DFT results

1. ZrFeRu4Ge2 in I41/amd: r2SCAN+rVV10 mass density 10.26 g/cm³, energy above the convex hull of competing phases 4 meV per atom, E_coh 6.18 eV atom⁻¹, N(E_F) 0.21 per eV per atom
2. Ta3Ni4Be3Si2 in C2/m: r2SCAN volume per atom 11.7 Å³ per atom